Computed values

Calculations on P42/nmc-phase Hf0.5Zr0.5O2 whose cation sites are 6.25% Li and whose O sites are 4.69% vacant, the vacancies compensating the dopant (0 GPa, Hf15Zr15Li2O61 quasirandom supercell, single configuration) with DFT (LDA) (remark: the same calculation in r2SCAN+rVV10 missed its lab check; the tetragonal cell is distorted, and is tetragonal only on average; the cell is held, and may deform if free; the atoms moved further after the cell was relaxed, which leaves some stress; nearer to cubic than to tetragonal) yield an average low-frequency dielectric constant at constant strain of 39.0, a lowest principal static κ at fixed strain of 25.3, an intermediate principal static dielectric constant (strain-clamped) of 31.4 and a greatest principal value of the static relative permittivity tensor at zero strain change of 60.3.
With DFT (r2SCAN), we obtain for a Zn atom (bonded to 4 O; 2.86 Å from the defect) at an O vacancy holding two H (charge +2; as one H on metal and a hydroxyl; the missing O was bonded to 4 In; nearest metals In at 2.2 Å, In at 2.2 Å, In at 2.5 Å, Zn at 3.0 Å and In at 3.1 Å) in amorphous mixed oxide of indium, gallium and zinc in the atomic proportions 2:1:3 (remark: not checked against measurements; a learned potential made the glass; includes a lasting rearrangement of the glass; without the cell's charged background, about 0.2 eV higher per unit of positive charge; with the core hole its sign may differ) an initial-state Zn 1s core-level binding energy shift relative to the Zn average in the defect-free film of 0.07 eV and a Zn 1s BE shift (initial state only, same atom, defective minus pristine) of 0.02 eV.